Formula	Space group	System	Theory	Remark	Result
FeGeO3	Pmma	-	HSE06	doubtful	calculated band gap 1.1 eV
Ca3Al2Se6	R3	-	optB86b-vdW	-	CBM effective mass 0.28 mₑ
Ti2AgAu5	Cmmm	-	LDA	-	mean density of states in a window of roughly ±0.4 eV centred on E_F 0.735 states/eV per atom
MgB2SiO6	R-3	-	HSE06	without LO-TO splitting	highest phonon wavenumber at q = 0 (without LO–TO splitting) 1286 1/cm
CsIn4I5	I4/m	-	PBEsol	without LO-TO splitting	highest phonon wavenumber at q = 0 (without LO–TO splitting) 116 1/cm
TlNiF6	R-3	-	AM05	-	magnetization M 0.1 μ_B/atom
Ga2Al3PBi4	R3m	at the lattice parameters of Ga2Al3PSb4	optB88-vdW	-	mean density of states in a window of roughly ±0.2 eV centred on E_F 0.052 states/eV per atom
ScNb3Zr2	P-62m	-	SevenNet-l3i5 (machine-learned potential)	without LO-TO splitting	highest phonon wavenumber at q = 0 (without LO–TO splitting) 200 1/cm
NbRh2Hg	I4/mmm	-1% (001) biaxial strain	SevenNet-l3i5 (machine-learned potential)	without LO-TO splitting	highest phonon wavenumber at q = 0 (without LO–TO splitting) 170 1/cm
ordered Zn0.75Cd0.25Se	Amm2	-	WC	-	mean atomic volume 25 Å3/atom
Si5C3	I-42m	-	PBEsol on HSE06 bands + spin-orbit coupling	doubtful	directionally averaged electron mobility at 300 K 2702 cm² V⁻¹ s⁻¹; basal-plane electron mobility at 300 K 3283 cm² V⁻¹ s⁻¹; mobility of electrons parallel to the c axis at T = 300 K 1539 cm² V⁻¹ s⁻¹; electron mobility μ_e in the loading direction at T = 300 K 1539 cm² V⁻¹ s⁻¹; mean electron mobility transverse to the applied stress at 300 K 3283 cm² V⁻¹ s⁻¹; Tr(μ_h)/3 at T = 300 K 233.1 cm² V⁻¹ s⁻¹
BiO2	C2/c	-2.4% [100] uniaxial strain	PBEsol	without LO-TO splitting	highest phonon wavenumber at q = 0 (without LO–TO splitting) 652 1/cm
ZrTa3Si2	Fmm2	-	r2SCAN	-	mean atomic volume 17 Å3/atom
SrAg2Al	R-3m	-	PET-MAD-S 1.6 (machine-learned potential)	-	ΔE_f -0.3 eV atom⁻¹
LaCo2In2B	P4/mmm	-	HSE06	-	magnetization M 0.4 μ_B/atom
Ta2Mo3Ni	R-3m	-	PBEsol+DMFT	-	largest persistent d-electron local moment in the paramagnet 0.137 μ_B; largest instantaneous d-shell magnetic moment 1.742 μ_B; QP mass enhancement 1.147